Computed values

amorphous InGaZnO4, O atom (bonded to 2 In and 1 Zn; 2.89 Å from the defect) at an O vacancy (charge +2; the missing O was bonded to 1 In, 1 Ga and 2 Zn; nearest metals Zn at 1.9 Å, Ga at 2.1 Å, Zn at 2.5 Å, In at 3.0 Å and Ga at 3.1 Å) by HSE06 on r2SCAN geometries (remark: such values missed their lab check; a learned potential made the glass) -> oxygen-17 quadrupolar coupling C_Q 5.17 MHz
a-In–Ga–Zn–O with cation ratio In:Ga:Zn = 1:3:6, O atom (bonded to 1 In, 1 Ga and 1 Zn at 1.86 to 2.12 Å), no defects, quench #1 by LAK on r2SCAN geometries (remark: such values missed their lab check; a learned potential made the glass) -> oxygen-17 quadrupolar coupling C_Q 4.74 MHz
a-In–Ga–Zn–O with cation ratio In:Ga:Zn = 2:2:1, O atom (of a hydroxyl; neighbours In at 2.17 Å (which has 6 O), In at 2.24 Å (6 O), In at 2.28 Å (6 O); H at 0.988 Å; 0.99 Å from the defect) at interstitial H (charge +1; as a hydroxyl; nearest metals In at 2.3 Å, Ga at 2.6 Å, In at 2.6 Å, In at 2.7 Å and Ga at 2.9 Å) by LAK on r2SCAN geometries (remark: such values missed their lab check; a learned potential made the glass) -> oxygen-17 quadrupolar coupling C_Q -4.73 MHz, asymmetry parameter of the nuclear quadrupole interaction 0.58
a-In–Ga–Zn–O with cation ratio In:Ga:Zn = 1:3:2, O atom (bonded to 1 In and 2 Ga; 2.85 Å from the defect) at an O vacancy holding two H (charge 0; as two H on metals; the missing O was bonded to 2 In and 1 Ga; nearest metals In at 1.8 Å, Ga at 1.8 Å, In at 2.3 Å, Ga at 3.1 Å and Ga at 3.2 Å) by r²SCAN (remark: such values missed their lab check; a learned potential made the glass) -> oxygen-17 quadrupolar coupling C_Q 4.82 MHz, asymmetry parameter of the nuclear quadrupole interaction 0.31